Computed values

We ran r²SCAN+rVV10 on rescaled rev-vdW-DF2 geometries on subsurface interstitial C under the TiN(100) surface (1.4 C atoms/nm², most stable site up to 2.15 Å deep) (remark: the same calculation in rev-vdW-DF2 missed its lab check on pure metals; a host atom moved far off its site; reference state: run without spin, though it may be magnetic) and found that its energy relative to C on the surface is -0.69 eV.